The band of the antisymmetric deformation of CH3 bonded to C (mixed with the scissor of CH2 bonded to C and N; 3 modes per cell) at the reacting site after the step O-H* + (O)2Hf(NEtMe)2* → (O)3Hf(NEtMe)* + HNEtMe (earlier: Hf(NEtMe)4 binds at O-H and loses NEtMe as HNEtMe, then the grafted group loses NEtMe as HNEtMe to another O-H) on amorphous SiO2 with 4.1 OH per nm² (1.5 nm² cell) was studied in r2SCAN+rVV10 (remark: not checked against measurements; one small patch, and a learned potential made the glass; the product may have lower forms), where its infrared intensity (per cell, field normal to the surface) equals 5.0 km/mol.
Within r2SCAN+rVV10, the band of the Si-N stretch of NH2 bonded to Hf and Si (4 modes per cell) at the reacting site after the step N-H* + Hf(OMe)4 → N-Hf(OMe)3* + MeOH on β-Si3N4(0001) with 6.0 NH2 and 6.0 NH per nm² (1.5 nm² cell) (remark: not checked against measurements; the product may have lower forms) is found to have an infrared intensity (per cell, field normal to the surface) of 230 km/mol.
Within DFT (PBEsol), the band of the scissor of SiH2 bonded to two Ge (one mode per cell) at the reacting site before the step SiH2* → SiH* + H* (bridging neighbouring atoms of two dimers in one row (Ge and Ge)) on otherwise clean Si(001)-(2×1) surface (2.4 nm² cell) (remark: not checked against measurements) is found to have an infrared intensity (per cell, field normal to the surface) of 44 km/mol.
The band of the symmetric C-H stretch of CH3 bonded to Al (2 modes per cell) at the reacting site after the step O-H* + AlMe3 → O-AlMe2* + CH4 on InGaZnO$_4$ (amorphous, surface OH: 6.9 nm⁻²) (1.2 nm² cell) was studied in DFT (PBEsol) (remark: not checked against measurements; one small patch, and a learned potential made the glass; the product may have lower forms; rough, from few k-points), where its infrared intensity (per cell, summed over both in-plane directions) equals 66 km/mol.
The band of the Al-O stretch of OH bonded to two Al and Ru (2 modes per cell) at the reacting site after the step O-H* + Ru(EtCp)2 → O-Ru(EtCp)* + EtCpH on hydroxylated α-Al$_2$O$_3$(0001) with a bridging OH density of 15.3 nm⁻² (1.4 nm² cell) was studied in DFT (PBEsol) (remark: not checked against measurements; the product may have lower forms; less sure, as it couples to atoms that were held; rough, from few k-points), where its infrared intensity (per cell, summed over both in-plane directions) equals 590 km/mol.
Within rev-vdW-DF2, the band of the symmetric Ru-F stretch of F bonded to three Ru (one mode per cell) at the reacting site after the step WF6 → WF5* + F* on bare Ru(0001) (1.0 nm² cell) (remark: not checked against measurements; the product may have lower forms) is found to have an infrared intensity (per cell, field normal to the surface) of 5.1 km/mol.
Within rev-vdW-DF2, the band of the bend of OH bonded to two Hf and Mo (the lower in wavenumber of 2 such; one mode per cell) at the reacting site after the step O-H* + MoO2Cl2 → O-MoO2Cl* + HCl on hydroxylated m-HfO$_2$(001) with 7.6 bridging OH/nm² (1.1 nm² cell) (remark: not checked against measurements; the product may have lower forms; less sure, as it couples to atoms that were held) is found to have an infrared intensity (per cell, field normal to the surface) of 11 km/mol.
Within DFT (PBEsol), the band of the Mo-Cl stretch of Cl bonded to Mo (mixed with the skeletal bend at Mo bonded to Cl and three O; one mode per cell) at the reacting site after the step O-H* + MoO2Cl2 → O-MoO2Cl* + HCl on GaAs(110), with one OH on each top Ga and one H on each top As (1.4 nm² cell) (remark: not checked against measurements; the product may have lower forms; rough, from few k-points) is found to have an infrared intensity (per cell, summed over both in-plane directions) of 35 km/mol.
The band of the antisymmetric Mo-O stretch of O bonded to three Mo (the higher in wavenumber of 2 such; one mode per cell) at the reacting site after the step OH* → O* + H* (earlier: OH is adsorbed alone) on bare Mo(110) surface (1.1 nm² cell) was studied in DFT (PBEsol) (remark: not checked against measurements; the product may have lower forms), where its infrared intensity (per cell, field normal to the surface) equals 0.0 km/mol.
The band of the antisymmetric Ti-N stretch of NH bonded to three Ti (mixed with the Ti-N stretch of NH bonded to three Ti; 19 modes per cell) on TiN(111) slab with a full monolayer of NH at the lattice sites of the next N layer (0.9 nm² cell) was studied in DFT (PBEsol) (remark: not checked against measurements; an idealized termination; less sure, as it couples to atoms that were held), where its infrared intensity (per cell, field normal to the surface) equals 0.0 km/mol.
Within rev-vdW-DF2, the band of the C-H stretch of CH2 bonded to C and N (the higher in wavenumber of 2 such; one mode per cell) at the reacting site after the step Ge-H* + Hf(NEtMe)4 → Ge-Hf(NEtMe)3* + HNEtMe on dimerized Ge(100) slab (2×1 reconstruction, one terminal H per dimer atom) (1.3 nm² cell) (remark: not checked against measurements; the product may have lower forms) is found to have an infrared intensity (per cell, field normal to the surface) of 0.0 km/mol.
Within DFT (PBEsol), the band of the bend of SH bonded to three Zn (the lower in wavenumber of 2 such; one mode per cell) at the reacting site before the step S-H* + HfCl4 → S-HfCl3* + HCl on zincblende ZnS(110) surface with one H$_2$S adsorbed per surface Zn atom and 1/3 of the molecules dissociated to SH + H (1.2 nm² cell) (remark: not checked against measurements; rough, from few k-points) is found to have an infrared intensity (per cell, summed over both in-plane directions) of 42 km/mol.